DFT results

| formula | symmetry | method | result | measured |
|---|---|---|---|---|
| V2MnB2 | P4/mbm | DFT (r2SCAN) | density 6.43 g/cm³; energy above competing phases 47 meV/atom; cohesive energy 5.68 eV/atom; states at Fermi level 0.57 per eV per atom | - |
| TiBe | Pm-3m | DFT (PBE) | density 3.75 g/cm³; energy above competing phases 3 meV/atom; cohesive energy 4.65 eV/atom; states at Fermi level 0.24 per eV per atom | - |
| K4Ag3O4 | I4/mmm | DFT (r2SCAN) | density 3.70 g/cm³; cohesive energy 2.91 eV/atom; states at Fermi level 0.181 per eV per atom | - |
| Ti2VB3H3 | P-3m1 | DFT (PBE) | density 4.42 g/cm³; energy above competing phases 40 meV/atom; cohesive energy 5.28 eV/atom; states at Fermi level 0.36 per eV per atom | - |
| Pb2ScRuO6 | C2/m | DFT (r2SCAN) | density 8.47 g/cm³; cohesive energy 5.17 eV/atom | - |
| NiFe2F7 | C2 | r2SCAN+U | density 4.25 g/cm³; energy above competing phases 73 meV/atom | - |
| Bi2ZrS4 | R-3m | r2SCAN+rVV10 | density 6.31 g/cm³; energy above competing phases 223 meV/atom; cohesive energy 4.10 eV/atom; states at Fermi level 0.47 per eV per atom | - |
| BaO | P4/nmm | DFT (r2SCAN) | density 6.21 g/cm³; energy above competing phases 110 meV/atom; cohesive energy 5.09 eV/atom | BaO (Fm-3m): cohesive energy 233.3 kcal/mol, or 5.058 eV per atom (experimental atomization energy per formula unit); BaO (cubic, Fm-3m): density 5.992 g/cm³ (single crystal, 298 K) |
| delta-TaN | - | hybrid DFT (HSE06) | density 15.40 g/cm³ | density 15.6 g/cm³ (δ, fcc) |
| CsMnFeSb2 | Cmmm | DFT (r2SCAN) | density 5.33 g/cm³; cohesive energy 3.03 eV/atom; states at Fermi level 0.421 per eV per atom | - |
| BaCuGe2O6 | P-4 | DFT (r2SCAN) | density 4.67 g/cm³; energy above competing phases 73 meV/atom; cohesive energy 4.96 eV/atom | - |
| β-AgI | - | DFT (r2SCAN) | density 5.48 g/cm³; energy above competing phases -82 meV/atom; cohesive energy 2.37 eV/atom | density 5.69 g/cm³ (iodyrite, hexagonal, specific gravity); AgI (phase not stated): cohesive energy 108.3 kcal/mol |